r²SCAN+U gives the (112) surface of scheelite-type PbWO4 a surface energy of 0.39 J/m². r²SCAN predicts that the (111) surface of ScHgPb in F-43m, #216 has a surface energy of 0.22 J/m². r²SCAN+rVV10 gives the (100) surface of Ir3Ge2Te in P2_1/m, #11 a surface energy of 0.22 J/m². r²SCAN+rVV10 gives the (111) surface of BeSiN2 in P-42c, #112 (remark: may be polar) a surface energy of 3.71 J/m². r²SCAN predicts that the (001) surface of SiO2 in Pm, #6 (remark: may be polar) has a surface energy of 1.63 J/m². Measurements on SiO2 (phase not stated) find a mean surface energy of 0.287 J/m². r²SCAN predicts that the (101) surface of GeSeS in C2, #5 (remark: perhaps lowered by a distortion) has a surface energy of 0.21 J/m². r²SCAN gives the (100) surface of Sn3Ge5Si2O20 in Cmm2 a surface energy of 1.13 J/m². r²SCAN+rVV10 predicts that the (11-20) surface of SbAsTe3 in R3m, #160 has a surface energy of 0.45 J/m². r²SCAN predicts that the (110) surface of Sr2Fe2O5 in Pbam, #55 has a surface energy of 0.96 J/m². r²SCAN gives the (221) surface of AuCu3-type ScIn3 in Pm-3m, #221 a surface energy of 0.76 J/m². r²SCAN predicts that the (110) surface of Mg2AsN3 in Cmc2_1, #36 has a surface energy of 1.68 J/m². r²SCAN+rVV10 gives the (102) surface of ThSn2N in P4/nmm, #129 a surface energy of 0.89 J/m². r²SCAN gives the (213) surface of Cu3AlS4 in I-42m, #121 a surface energy of 0.64 J/m². r²SCAN predicts that the (110) surface of Pd6Zn5 in I4/mmm, #139 has a surface energy of 1.49 J/m². r²SCAN+rVV10 gives the (210) surface of TlPbF3 in Pm-3m, #221 (another cut) (remark: perhaps lowered by a distortion) a surface energy of 0.01 J/m². r²SCAN+rVV10 gives the (011) surface of Hf2Ge3 in Pmmn, #59 a surface energy of 1.51 J/m². r²SCAN gives the (001) surface of Fe8Co3Pt in I4/mmm, #139 a surface energy of 2.58 J/m². r²SCAN predicts that the (10-10) surface of wurtzite ZnSe in P6_3mc, #186 has a surface energy of 0.38 J/m². In experiments on ZnSe (F-43m), the surface energy is 0.6 J/m² ((110) face, fracture energy, fracture experiments). r²SCAN+rVV10 gives the (10-10) surface of gamma-In2Se3 in P61 a surface energy of 0.49 J/m². r²SCAN predicts that the (010) surface of Al5RhTe3O18 in Cmm2, #35 has a surface energy of 1.58 J/m². r²SCAN+rVV10 predicts that the (101) surface of Mo3Sb5Te2 in I4/mmm, #139 (remark: may be polar) has a surface energy of 1.34 J/m². r²SCAN predicts that the (21-31) surface of SrCo2Al9 in P6/mmm, #191 (no spin) has a surface energy of 1.50 J/m². r²SCAN gives the (100) surface of LaIrSb3 in Pbcm, #57 a surface energy of 0.95 J/m². r²SCAN predicts that the (011) surface of GdMnNi2Cu2 in Imm2, #44 has a surface energy of 1.61 J/m². r²SCAN+rVV10 predicts that the (01-18) surface of HgInPSe in R3m, #160 has a surface energy of 0.58 J/m². r²SCAN gives the (001) surface of BeAlRhSe4 in Imma, #74 a surface energy of 0.62 J/m². r²SCAN+rVV10 gives the (110) surface of VO2F in Pmmn (remark: may be polar) a surface energy of 1.93 J/m². r²SCAN gives the (010) surface of GdFeNi4 in Cmmm, #65 a surface energy of 2.06 J/m². r²SCAN gives the (10-11) surface of Li3Ag2F4 in P3m1, #156 a surface energy of 0.57 J/m². r²SCAN gives the (100) surface of HfTi5O12 in Cmmm, #65 a surface energy of 0.66 J/m². r²SCAN predicts that the (011) surface of Nb3W in Immm, #71 has a surface energy of 2.70 J/m². GGA-PBEsol predicts that the (31-1) surface of Ti3VN3 in Cm has a surface energy of 1.75 J/m².